Task: estimate the DFT-r2SCAN result for Cs₃HfF₇ (cesium hafnium fluoride) (#8).
Answer: electron band mass 0.51 mₑ